SrMgRhZn2 [P4/mmm]
functional: r²SCAN
plasma energy ħω_p: 4.52 eV
square root of the mean-square Fermi velocity: 6.79 ×10⁵ m/s
interconnect figure of merit ρλ: 18.4 ×10⁻¹⁶ Ω m²
minimum plasma frequency: 4.52 eV
largest principal plasma frequency: 4.53 eV
figure of merit ρλ along the optimal transport axis: 18.4 ×10⁻¹⁶ Ω m²

Cu3O2(AsF6) [C2/m, No. 12]
functional: r2SCAN+U+rVV10
O quadrupolar coupling constant CQ (absolute value): 4.41 MHz
highest nuclear quadrupole resonance frequency of oxygen: 1.31 MHz

Zr3TaRu4 [R-3m, No. 166]
functional: r²SCAN
plasma energy ħω_p: 4.77 eV
square root of the mean-square Fermi velocity: 5.65 ×10⁵ m/s
interconnect figure of merit ρλ: 13.8 ×10⁻¹⁶ Ω m²
minimum plasma frequency: 4.58 eV
largest principal plasma frequency: 4.86 eV
figure of merit ρλ along the optimal transport axis: 13.5 ×10⁻¹⁶ Ω m²

V3O(PO4)3 [P21/m, No. 11]
functional: r2SCAN+U
⟨q_Bader⟩(V): 2.20 e
⟨q_Bader⟩(P): 3.89 e
⟨q_Bader⟩(O): -1.41 e